| Crystal | Symmetry | System | Theory | WF [eV] |
|---|---|---|---|---|
| CoNiSi4 | - | (11-20) film, about 9 Å thick ({110} on the underlying cubic axes), with Ru for the outermost Co | PBEsol | 4.96 |
| W2MoSi6 | C222 | (001) surface, 13.2-Å-thick slab | PBEsol | 4.34 |